With r2SCAN meta-GGA, we obtain for strontium niobium oxide (Sr5Nb4O15) [P-3c1, #165] (at 300 K) a median mean free path of heat-carrying phonons of 9.7 nm, a median vg of heat-carrying phonons of 2.6 km/s and a median relaxation time τ of the heat carriers of 4.8 ps.
Calculations on BaSF [C2/m, #12] with r2SCAN meta-GGA yield an rms displacement of F along the a axis at 298 K of 0.114 Å, a root mean square displacement (RMSD) of F along the crystallographic b axis at 298 K of 0.115 Å and a root-mean-square displacement of fluorine along the c axis at 298 K of 0.121 Å.
Calculations on CB electrons in parakeldyshite (ZrNa2Si2O7) with HSE06 + SOC yield a (S²σ/τ)_max at T = 300 K of 3.1 ×10¹⁰ W/(m K² s), a (S²σ/τ)_max at T = 600 K of 5.9 ×10¹⁰ W/(m K² s) and a (S²σ/τ)_max at T = 900 K of 7.1 ×10¹⁰ W/(m K² s).
With r2SCAN meta-GGA, we obtain for Al2Sn(BO3)2F2 [I41/amd] (at 300 K) a median mean free path of heat-carrying phonons of 46 nm, a median vg of heat-carrying phonons of 2.6 km/s and a median relaxation time τ of the heat carriers of 15 ps.